Calculated properties

crystal, symmetry, system, method, remark, result
a-InGaZnO4 functionalized with OH at 6.9 groups/nm², -, "C atom (bonded to 3 H and N; C-N 1.46 Å; one of 2 alike) of intact adsorbed Hf(NEtMe)4, coverage 0.43 × 10¹⁴ cm⁻²", r2SCAN on r2SCAN+rVV10 geometries, "one small patch, and a learned potential made the glass; the surface is metastable, as it has a lower form; at best metastable, as a reacted form is lower", "net Bader charge of the carbon atom in the ground state 0.31 e; Bader charge on C in the core-hole state, including the charge of the hole -0.76 e; adsorbate's uptake of Bader electrons in response to core ionisation (overstates the charge transfer) 0.09"
"bare α-quartz SiO2(0001), closed by siloxane bridges", -, "C atom (in C2H6N; bonded to 3 H and N; one of 2 alike) of the adsorbed product of the step SiMe3(NMe2) → SiMe3* + NMe2*, coverage 0.70 × 10¹⁴ cm⁻²", r2SCAN on r2SCAN+rVV10 geometries, the product may have lower forms, "net Bader charge of the carbon atom in the ground state 0.39 e; Bader charge on C in the core-hole state, including the charge of the hole -0.75 e; adsorbate's uptake of Bader electrons in response to core ionisation (overstates the charge transfer) 0.13; range (max − min) of C 1s shifts over like atoms in the initial-state approximation 0.07 eV"
bare Si(100) p(2×2) surface with tilted dimers, -, "C atom (bonded to 3 H and N; one of 4 alike) of intact adsorbed Hf(NEtMe)4, coverage 0.42 × 10¹⁴ cm⁻²", r2SCAN on r2SCAN+rVV10 geometries, -, "net Bader charge of the carbon atom in the ground state 0.35 e; Bader charge on C in the core-hole state, including the charge of the hole -0.80 e; adsorbate's uptake of Bader electrons in response to core ionisation (overstates the charge transfer) 0.25; range (max − min) of C 1s shifts over like atoms in the initial-state approximation 0.55 eV"
fluorinated monoclinic HfO2(001) surface with 7.6 bridging F atoms per nm², -, "C atom (bonded to 2 O) of intact adsorbed CO2, coverage 0.95 × 10¹⁴ cm⁻²", r2SCAN on r2SCAN+rVV10 geometries, "one of several forms of this termination; the surface is metastable, as it has a lower form; less sure, as electrons probably drifted into a level that the hole pulls down", "Bader charge on C in the core-hole state, including the charge of the hole 1.10 e; adsorbate's uptake of Bader electrons in response to core ionisation (overstates the charge transfer) 0.24"
bare Ir(111), -, "C atom (in C5H7CuO2; bonded to H and 2 C) of the adsorbed product of the step Cu(acac)2 → Cu(acac)* + acac*, coverage 0.98 per nm²", r2SCAN on r2SCAN+rVV10 geometries, "the product may have lower forms; the hole is probably overscreened in this small cell; a charge-transfer final state, so the main line may lie higher", "Bader charge on C in the core-hole state, including the charge of the hole -1.27 e; adsorbate's uptake of Bader electrons in response to core ionisation (overstates the charge transfer) 0.71"
bare (001) surface of C54-TiSi2, -, "C atom (bonded to 3 H and C, and to Ti of the surface) of intact adsorbed Ta(NtBu)(NEt2)3, coverage 0.64 × 10¹⁴ cm⁻²", r2SCAN on r2SCAN+rVV10 geometries, "the thin slab distorts; the surface is metastable, as it has a lower form; partly dissociated, with a bond stretched by over 18%; at best metastable, as a reacted form is lower; a bond of the surface opens", "net Bader charge of the carbon atom in the ground state -0.10 e; Bader charge on C in the core-hole state, including the charge of the hole -1.13 e; adsorbate's uptake of Bader electrons in response to core ionisation (overstates the charge transfer) 0.49"
"H-covered Ru(0001) (θ = 1 ML, fcc sites)", -, "C atom (in a molecule with no bond to the surface; bonded to H and 2 C; one of 5 alike) of intact adsorbed PhSH, coverage 0.99 × 10¹⁴ cm⁻²", r2SCAN on r2SCAN+rVV10 geometries, -, net Bader charge of the carbon atom in the ground state -0.07 e; range (max − min) of C 1s shifts over like atoms in the initial-state approximation 0.20 eV
hydroxylated m-ZrO2(001) at a bridging OH coverage of 7.5 nm⁻², -, "C atom (in C5H7O2; bonded to H and 2 C) of reacted acetylacetone (enol) (split into C5H7O2 (on Zr) and H (on O)), coverage 0.93 × 10¹⁴ cm⁻²", r2SCAN on r2SCAN+rVV10 geometries, other products may be lower, "net Bader charge of the carbon atom in the ground state 0.13 e; Bader charge on C in the core-hole state, including the charge of the hole -1.25 e; adsorbate's uptake of Bader electrons in response to core ionisation (overstates the charge transfer) 0.13"
4H-silicon carbide, P63mc, "complex formed by Al substituting for Si and Cl substituting for C, 4H polytype, charge state +2, Si site: 4 C neighbours at 1.88–1.89 Å, C site: 4 Si neighbours at 1.89 Å", r2SCAN, -, q_Bader(C) averaged over 3 atoms 2.3 Å from the defect center -2.79 e; q_Bader(Si) averaged over 3 atoms 2.9 Å from the defect center 2.70 e; q_Bader(C) averaged over 5 atoms 3.3 Å from the defect center -2.72 e; q_Bader(Si) averaged over 3 atoms 3.7 Å from the defect center 2.73 e; net atomic charge from Bader analysis for one C atom 3.7 Å from the center of the defect -2.75 e; q_Bader(C) averaged over 3 atoms 4.2 Å from the defect center -2.72 e
bare GaN(10-10), -, "C atom (bonded to 3 H and C; C-C 1.53 Å; one of 3 alike) of intact adsorbed SiH3(NiPr2), coverage 1.01 per nm²", r2SCAN on r2SCAN+rVV10 geometries, "at best metastable, as a reacted form is lower", "net Bader charge of the carbon atom in the ground state -0.03 e; Bader charge on C in the core-hole state, including the charge of the hole -1.13 e; adsorbate's uptake of Bader electrons in response to core ionisation (overstates the charge transfer) 0.15; range (max − min) of C 1s shifts over like atoms in the initial-state approximation 0.13 eV"
Pt(111) (clean surface), -, "C atom (bonded to 3 H and Si; one of 2 alike) of intact adsorbed SiMe2(NMe2)2, coverage 0.94 × 10¹⁴ cm⁻²", r2SCAN on r2SCAN+rVV10 geometries, -, "net Bader charge of the carbon atom in the ground state -0.82 e; Bader charge on C in the core-hole state, including the charge of the hole -1.46 e; adsorbate's uptake of Bader electrons in response to core ionisation (overstates the charge transfer) 0.44; range (max − min) of C 1s shifts over like atoms in the initial-state approximation 0.30 eV"
pristine TiN (100) facet, -, "C atom (bonded to 3 H and B) of intact adsorbed BMe3, coverage 0.86 × 10¹⁴ cm⁻²", r2SCAN on r2SCAN+rVV10 geometries, -, net Bader charge of the carbon atom in the ground state -0.57 e